Calculated properties

Compound  Space group  System  Method  Remark  Result
Cl_O in amorphous In-Ga oxide (In:Ga = 3:1)  -  O site originally coordinated by two Ga at 1.89 and 1.98 Å and two In at 2.15 and 2.45 Å  HSE06  a learned potential made the glass; not checked against measurements; one site in one model; the ion has left its site, so it's more like an interstitial near a neutral vacancy; includes a lasting rearrangement of the glass  (+/-) defect level below the bottom of the conduction band -1.61 eV
gas-phase dissociative electron attachment e⁻ + ScCp → Sc + Cp⁻  -  -  B2GP-PLYP-D3(BJ)//ωB97X-D3(BJ)  not checked against measurements  Eth (thermochemical, 0 K) 1.70 eV
the gas-phase ion-pair formation e⁻ + Ta(tBu)Cl4 → TaCl4⁻ + tBu⁺ + e⁻  -  -  r²SCAN-D4//ωB97X-D3(BJ)  not checked against measurements; a ground state's spin is unsure  Eth (thermochemical, 0 K) 6.81 eV
an extra Li atom in amorphous Na2Si2O5  -  charge +1, mean over cells  DD-PBE0 on r²SCAN geometries  not checked against measurements; a learned potential made the glass  migration barrier over 10 Å from the lowest-energy site 1.27 eV
gaseous ZrCl3(OMe)  -  name: trichloro(methoxo)zirconium  CCSD(T)//ωB97X-D3(BJ)  not checked against measurements  vertical IE 11.49 eV; adiabatic IP 10.75 eV; vertical electron affinity 0.13 eV; adiabatic EA 0.94 eV; vertical photodetachment energy of the anion 1.83 eV
gaseous BF3(OMe2)  -  name: (dimethyl ether)trifluoroboron  B2GP-PLYP-D3(BJ)//ωB97X-D3(BJ)  not checked against measurements  vertical IE 12.29 eV; adiabatic ionization energy (cation is a weakly bound complex of fragments) 10.24 eV; adiabatic electron affinity for forming the anion as weakly bound fragments 0.97 eV; negative-ion vertical detachment energy (ion made up of loosely held fragments) 5.51 eV
wurtzite Ga0.75Sc0.25N with compensating vacancies on 4.17% of the cation sites and compensating vacancies on 4.17% of the N sites  -  stress-free, one quasi-random Ga34Sc12N46 cell, single domain  r²SCAN+rVV10  not checked against measurements  33 component of the piezoelectric stress tensor e 0.82 C m⁻²; 31 component of the piezoelectric stress tensor e -0.88 C m⁻²; 15 component of the piezoelectric stress tensor e -0.54 C m⁻²; e31,f -1.17 C m⁻²
gaseous HfH2Cl  -  name: chlorodihydridohafnium  ωB97X-D3(BJ)  -  vibrational wavenumber in the harmonic approximation (mode 1 out of 6, lowest first) 96 cm-1; vibrational wavenumber in the harmonic approximation (mode 2 out of 6, lowest first) 327 cm-1; vibrational wavenumber in the harmonic approximation (mode 3 out of 6, lowest first) 372 cm-1; vibrational wavenumber in the harmonic approximation (mode 4 out of 6, lowest first) 635 cm-1; vibrational wavenumber in the harmonic approximation (mode 5 out of 6, lowest first) 1536 cm-1; vibrational wavenumber in the harmonic approximation (mode 6 out of 6, lowest first) 1555 cm-1
zinc-blende Ge0.5Si0.5  F-43m  copper interstitial defect (Cu_i)  HSE06  -  shortest Cu–Si bond length, q = +1 2.41 Å
InGaZnO4 (amorphous)  -  Ga atom (bonded to 4 O; 3.87 Å from the defect) at an O vacancy holding one H (charge +1; as H on metal; the missing O was bonded to 1 In and 3 Ga; nearest metals Ga at 2.0 Å, Ga at 2.3 Å, Ga at 2.4 Å, In at 2.5 Å and Ga at 3.7 Å)  LAK on r²SCAN geometries  such values missed their lab check; a learned potential made the glass  ⁷¹Ga quadrupolar coupling constant C_Q -14.1 MHz
two-layer PtSe2 with antiparallel alignment and atomic planes ordered AbC AcB from bottom to top  -  strain: +4% biaxial, stacking order: bottom → top, anions: uppercase  HSE06 on r²SCAN+rVV10 geometries  not checked against measurements  difference in mean electrostatic potential at the atomic sites (upper layer minus lower) 80.5 mV
c-In2O3  -  strontium on the indium site (Sr_In), In position of site symmetry S6, defect charge -1  r²SCAN + T-matrix  not checked against measurements; the defect's scattering is probably a little low; a weak resonance can come from the cell's size  phonon frequency at the scattering resonance 1.9 THz